Calculated properties

When Cs1 In7 S9 (space group Pmmn) (at a temperature of 300 K) is calculated with r2SCAN+rVV10, the median speed (heat carriers along the best direction) is 1.2 km/s and the median lifetime (heat carriers along the best direction) is 6.3 ps.
We ran DFT (r2SCAN) on AlSiO3(OH) phase Egg (at a temperature of 300 K) and found that its median speed (heat carriers along the best direction) is 5.5 km/s and its median lifetime (heat carriers along the best direction) is 6.2 ps.